α-aluminum
functional: LDA
second-order elastic constant C44: 37.95 GPa
experiment: C44 = 28.3 GPa (fcc, single crystal)

selenium (Se) (Pm-3m)
functional: LDA
remark: doubtful: it includes the strain energy of another functional's geometry
energy relative to the P3121 phase: 68.82 meV/atom

B1 thorium monocarbide
functional: PBEsol
remark: without LO-TO splitting
highest phonon wavenumber at q = 0 (without LO–TO splitting): 222 cm-1

Al3As2Sb (I-4m2), -2% biaxial strain in the (001) plane
functional: PBE
remark: without LO-TO splitting
highest phonon wavenumber at q = 0 (without LO–TO splitting): 370 cm-1

ZnTeMoO6, 2D sheet
functional: r²SCAN
hole eff. mass (directional harmonic avg.): 3.691 m₀

WReS3Te (P3m1), on the lattice of VReS3Te
functional: PBE+D3(BJ)
mean distance to the closest neighbouring atom: 2.452 Å
average distance from the W site to its 3 nearest neighbors: 2.416 Å

ScAs (Fm-3m), on the lattice of ScS
functional: PBE
mean distance to the closest neighbouring atom: 2.611 Å
average distance from the As site to its 6 nearest neighbors: 2.611 Å

orthorhombic platinum silicide, +1.2% biaxial strain in the (001) plane
functional: PBE
calculated band gap: 0.00 eV
experiment: unstrained PtSi (B31, Pnma): band gap = 0 eV (a metal, no gap)

PtTe2 (P-3m1)
functional: r²SCAN+rVV10
frequency of the lowest Γ-point optical mode (negative values denote imaginary frequencies): 107.4 cm-1

CdSnCl6, 2D sheet
functional: PBE
IP: 7.98 eV

wurtzite cadmium oxide
functional: HSE06
calculated smallest valence-to-conduction band gap at the same k-point: 1.119 eV
experiment: CdO (Fm-3m): smallest direct gap = 2.2 eV

ordered Cd0.2Zn0.8S (R3m), -1% uniaxial strain along [0001]
functional: Stillinger-Weber (force field)
strain-induced change in total energy: 0.589 meV/atom
stress along the uniaxial loading direction (positive for tension): -0.926 GPa

PdNi6 (Immm)
functional: PET-OMat-S (machine-learned potential)
volume per atom: 11.5 Å³/atom

ordered Hf0.5Zr0.5B (P4/mmm)
functional: SevenNet-0 (machine-learned potential)
E_form: -0.40 eV/atom

ordered Hg0.75Zn0.25Se0.5Te0.25S0.25 (Pm), -2% biaxial strain in the (001) plane
functional: MACE-MPA-0 (machine-learned potential)
volume per atom: 29.0 Å³/atom

InScN2 (P-4m2), -1% biaxial strain in the (001) plane
functional: PBE
calculated smallest valence-to-conduction band gap at the same k-point: 2.040 eV

ordered Hf0.5Ti0.5 (C2)
functional: PBEsol
closest interatomic contact involving titanium: 2.802 Å

Nb2CN (P4/mmm), +4.5% uniaxial strain along [100], other dimensions held
functional: PBE
calculated band gap: 0.00 eV

HfNbCN (P-6m2)
functional: WC
volume per atom: 13.3 Å³/atom

HfTiTaN3 (P-3m1)
functional: PET-OMAD-S (machine-learned potential)
GH: 136.0 GPa
modulus of elasticity (Hill average): 350.6 GPa
second-order elastic constant C11: 441.1 GPa
second-order elastic constant C12: 158.9 GPa
second-order elastic constant C13: 225.2 GPa
second-order elastic constant C33: 389.9 GPa

cubic BaF2 (Fm-3m), -3% biaxial strain in the (110) plane
functional: revTPSS
strain-induced change in total energy: 14.10 meV/atom
mean biaxial stress (tension positive): -3.162 GPa

AgGeF6 (P-1)
functional: r²SCAN
remark: doubtful: it includes the strain energy of another functional's geometry
E_form: -2.11 eV/atom

SrCd4S5 (R-3m)
functional: PET-OMAD-S (machine-learned potential)
E_form: -0.85 eV/atom

MoSiC2 (P3m1)
functional: LDA
frequency of the lowest Γ-point optical mode (negative values denote imaginary frequencies): 159.0 cm-1

Zn2HfSiO6 (R3)
functional: PBEsol
volume per atom: 9.9 Å³/atom

TiSO5 (Pnma), +2% uniaxial strain along [010], other dimensions held
functional: CHGNet 0.3.0 (machine-learned potential)
strain-induced change in total energy: 2.399 meV/atom
stress along the uniaxial loading direction (positive for tension): 2.898 GPa

hafnium oxide (HfO2) (Pbcn)
functional: r²SCAN
calculated band gap: 5.32 eV
experiment: HfO2 (phase not stated): band gap = 5.9 eV

MgZnSiO4 (I2_12_12_1)
functional: MACE-MPA-0 (machine-learned potential)
bulk modulus: 112 GPa

Y2CoAg (P4/mmm)
functional: r²SCAN
D(E) averaged from about 0.2 eV below to about 0.2 eV above EF: 0.585 states/eV per atom
average band velocity magnitude at EF: 5.164 10⁵ m/s
DOS spin polarization near EF: 20.75 %
max. atomic spin moment ms: 1.365 Bohr magnetons

scandium tantalate (ScTaO4) (Cmc2_1), -1.5% uniaxial strain along [010]
functional: r²SCAN
lattice parameter along the a axis: 3.753 Å
lattice parameter b: 15.41 Å
lattice constant c: 5.231 Å
theoretical density: 6.366 g/cm³
mean distance to the closest neighbouring atom: 1.959 Å
shortest Sc–neighbor distance in the first coordination shell: 2.081 Å

BiCu (P6_3/mmc)
functional: PBE
volume per atom: 22.0 Å³/atom

hcp ruthenium, +1% biaxial strain in the (0001) plane, other dimensions held
functional: GFN1-xTB (tight binding)
remark: without LO-TO splitting
highest phonon wavenumber at q = 0 (without LO–TO splitting): 192 cm-1